First-principles data

crystal & case & theory & remark & oxygen partial atomic charge (IAO scheme, ground state) [e] \\
\hline
HfO2/nitrided SiO2 on Si(001) & O atom (bonded to 2 Si at 1.63 to 1.64 Å with an angle of 134°; 2.7 Å into the amorphous SiO2 from the SiO2/HfO2 interface nearest the channel's upper face) in a stack & HSE & one small model of the interface & -0.90 \\